Calculated properties

When La on Zr's site next to Nb on Zr's site in monoclinic ZrO2 [P21/c] (charge +1, spin 1/2, about C1 symmetry, nucleus: Zr with 7 O at 2.01 to 2.50 Å, 2.21 Å from the atom with the most spin) is calculated with HSE06 (remark: a lower, rearranged state exists), the quadrupole coupling eQVzz/h of ⁹¹Zr is -54.6 MHz, the field-gradient asymmetry η is 0.20, the net spin on the atom (in its Voronoi cell) is -0.016 electrons, the net s spin on the atom (in its PAW sphere) is -0.003 electrons and the net d spin on the atom (in its PAW sphere) is -0.012 electrons.